Calculated properties

We ran r²SCAN on HSE06 geometries on Sc on Hf's site next to W on Hf's site in monoclinic HfO2 [P21/c] (charge -1, spin 1, about C1 symmetry, nucleus: Hf with 7 O at 2.04 to 2.25 Å, 3.42 Å from the atom with the most spin) (remark: hardly checked against measurements for such a metal; the isotropic part lacks core polarization) and found that its ¹⁷⁷Hf Fermi contact hyperfine interaction is 7.90 MHz and its ¹⁷⁷Hf dipolar HFC A_dip (A∥ = A_iso + 2A_dip) is 0.22 MHz.